Simulation summary

PET-OMat-S (machine-learned potential) predicts that Ni$_{3}$Ge$_{2}$ [P-6m2] has a ΔH$_{f}$ of -0.26 eV per atom.
DFT (r2SCAN) gives 2H-WTe$_{2}$ (remark: doubtful: it includes the strain energy of another functional's geometry) a ΔH$_{f}$ of -0.07 eV per atom. As measured, WTe2 (Pmn21) has a formation enthalpy of -38 kJ/mol (single crystal, 298.15 K, fluorine combustion calorimetry).
DFT-PBE predicts that ordered Zr$_{0.5}$Ti$_{0.5}$C [P4/mmm] (remark: doubtful: it includes the strain energy of another functional's geometry) has a ΔH$_{f}$ of -0.81 eV per atom.
DFT-PBE predicts that TiGe$_{3}$C$_{4}$ [P3m1] (remark: doubtful: it includes the strain energy of another functional's geometry) has a ΔH$_{f}$ of 0.35 eV per atom.
DFT (r2SCAN) gives Al$_{2}$YScO$_{6}$ [P4/mmm] (remark: doubtful: it includes the strain energy of another functional's geometry) a ΔH$_{f}$ of -3.40 eV per atom.
r2SCAN+SOC gives InCuTe$_{2}$ [R-3m] a ΔH$_{f}$ of -0.17 eV per atom. Experimentally, InCuTe2 (I-42d) has a formation enthalpy of -107.1 kJ/mol.
revPBE predicts that ZrNb4N5 [Immm] (remark: doubtful: it includes the strain energy of another functional's geometry) has a ΔH$_{f}$ of -1.00 eV per atom.
MACE-MPA-0 (machine-learned potential) predicts that AgCo$_{3}$W$_{2}$ [R-3m] has a ΔH$_{f}$ of 0.45 eV per atom.